DFT results

Calculations on cadmium pyroborate (P-1) with DD-RSH-CAM with spin-orbit coupling yield a calculated band gap of 6.23 eV.
Calculations on Sn2CdLi2 (I4_1/amd) with r2SCAN+rVV10 yield a density of 5.41 g/cm³, an energy above competing phases of 4 meV/atom, a cohesive energy of 2.59 eV/atom and a states at Fermi level of 0.10 per eV per atom.
Calculations on the Al3Pt4Ca2(150) surface (Cmce) with r²SCAN yield a work function of 3.73 eV.
Calculations on Ni3GeTe2 (P6_3/mmc) with r2SCAN+rVV10 yield a shear modulus of 23 GPa and a Young's modulus of 62 GPa.
With r2SCAN+rVV10, we obtain for ScGeSi (Cmcm) a shear modulus of 70 GPa and a Young's modulus of 168 GPa.
With r²SCAN, we obtain for the Ni2Sc2Si(001) surface (Immm) (spin-unpolarized) a work function of 2.50 eV.
Calculations on the (010) surface of Rh16W7O44(ClO4) (Fmmm) with r²SCAN yield a surface energy of 1.01 J/m².
With r²SCAN, we obtain for the Sn3Ir2(10-10) surface (P6_3/mmc) a work function of 4.41 eV.
With r²SCAN, we obtain for ZrCo4Al (F-43m) a calculated band gap of 0.00 eV.
With r²SCAN, we obtain for the Zn4Hg3Mg8SrS16(001) surface (I-4m2) a surface energy of 0.62 J/m².
With r2SCAN+rVV10, we obtain for In7CoAs8S32 (I-4) a bulk modulus of 23 GPa.
With r²SCAN, we obtain for GdTa3O9 (Pnma) a volume of 11.8 Å³ per atom.